Simulation summary

Formula; Space group; System; Theory; Remark; Magnetic moment [μB/atom]
Tb2Ni2Sn; P4/mbm, #127; (100) facet, film thickness 3.6 Å; r2SCAN meta-GGA; -; 2.4
K3CrH6; Fm-3m; (110) surface, 5.9 Å film; HSE06 hybrid DFT; -; 0.3
NiO2F; C2221, #20; (110) facet, film thickness 4.0 Å; r²SCAN+SOC; -; 0.2
Co2Ni8Zn; C2/m, #12; (100) facet, film thickness 6.1 Å; r2SCAN meta-GGA; -; 0.9
Fe2Ge; -; thin (10-10)-oriented layer, around 11 angstroms thick, outermost iron swapped out for cobalt; HSE12s; -; 1.9
Mn2CoRh5Al8; I4/mmm, #139; -; GGA-PBEsol; -; 0.2
Ta2Mn; I4/mmm, #139; (001) facet, film thickness 4.8 Å; GGA-PBEsol; -; 0.2
Co2PtNi2; -; thin (001)-oriented layer, thickness ≈ 8 Å, indexed as {110} in the underlying tetragonal cell, Pd substituted for the outermost Co; GGA-PBEsol; -; 0.8
CoNi5; P-6m2; (11-20) surface, 6.1 Å film; HSE06 hybrid DFT; doubtful: the run may have ended in a false, metastable or unconverged electronic or spin state; 1.0
Ti3VN4; Pm-3m, #221; -; GGA-PBEsol; -; 0.1
Cs2Rb2RhO4; Cm, #8; -; WC; -; 0.3
MnZn2N3; Cmc21, #36; (100) facet, film thickness 9.4 Å; HSE06 hybrid DFT; not the ground state; 0.3
monoclinic wolframite-type CuWO4; P2/c; (001) surface, 10.0 Å film; AM05; "not the ground state; doubtful: the smearing may have much effect on the result"; 0.0
cobalt metal (Co); -; thin (0001)-oriented layer, around 10 angstroms thick, outermost cobalt swapped out for iron; DFT-LDA; -; 1.8
paramontroseite vanadium(IV) oxide; -; (100) facet, film thickness 18.5 Å; GGA-PBEsol; -; 0.3
Hf2Zr2VN5; C2/m, #12; -; HISS; -; 0.2
Fe2Si; P-62m; (10-10) surface, 11.1 Å film; r2SCAN meta-GGA; -; 1.5
fluorite-type neptunium dihydride; -; (111) facet, film thickness 5.9 Å; r2SCAN meta-GGA; not the ground state; 1.4
Co2PdNi4; R-3m, #166; (11-20) facet, film thickness 6.3 Å; DFT-LDA; -; 1.0
Zr2CrWTa4C8; P-1, #2; -; HSE06 hybrid DFT; -; 0.1
Mg4HfZrFe2Rh8; I4/mmm, #139; -; r2SCAN meta-GGA; -; 0.5
Mn3Ga4; R-3m, #166; -; HSE06 hybrid DFT; -; 1.6
CoPtNi2; I-4m2, #119; (100) facet, film thickness 9.0 Å; HSE06 hybrid DFT; doubtful: the run may have ended in a false, metastable or unconverged electronic or spin state; 1.1
MnFe4; R-3m, #166; (0001) facet, film thickness 12.1 Å; HSE06 hybrid DFT; -; 2.9